Calculations on Ca8P5 [Amm2] with r²SCAN+rVV10 yield a formation enthalpy of -1.27 eV/atom. With r²SCAN+rVV10, we obtain for C₁₈H₁₆Cl₂N₂O₂ [P1̄] an average Bader volume per C atom of 9.3 Å3, an average Bader volume per H atom of 5.3 Å3, an average Bader volume per O atom of 17.0 Å3, an average Bader volume per N atom of 17.8 Å3 and an average Bader volume per Cl atom of 30.4 Å3. Calculations on Ra2EuUO6 [P21/c] with DFT-r2SCAN yield a mean net atomic charge of Ra from Bader analysis of 1.61 e, a mean net atomic charge of Eu from Bader analysis of 1.92 e, a mean net atomic charge of U from Bader analysis of 2.80 e and a mean net atomic charge of O from Bader analysis of -1.32 e. Calculations on Ba2Pd6PtGe [C2/m] with DFT-r2SCAN yield a L* of 78, a color coordinate a* of 0.00, a colour coordinate b* of 1 and a C* (CIELAB color) of 1.